ordered Ga0.25Al0.75N [#6] by G0W0@r2SCAN (with r2SCAN's spin-orbit coupling added) => computed minimum direct band gap (G0W0+SOC) 5.52 eV, computed energy of the minimum direct gap above Eg in G₀W₀ with SO coupling 0.00 eV
AlGa2N3 [#44] by G0W0@r2SCAN (with r2SCAN's spin-orbit coupling added) => computed minimum direct band gap (G0W0+SOC) 4.23 eV, computed energy of the minimum direct gap above Eg in G₀W₀ with SO coupling 0.00 eV
HgP [#12] by G0W0@r2SCAN (with r2SCAN's spin-orbit coupling added) => computed minimum direct band gap (G0W0+SOC) 1.50 eV, computed energy of the minimum direct gap above Eg in G₀W₀ with SO coupling 0.67 eV
SrZn2P2 [P-3m1] by G0W0@r2SCAN (with r2SCAN's spin-orbit coupling added) => computed minimum direct band gap (G0W0+SOC) 1.87 eV, computed energy of the minimum direct gap above Eg in G₀W₀ with SO coupling 0.22 eV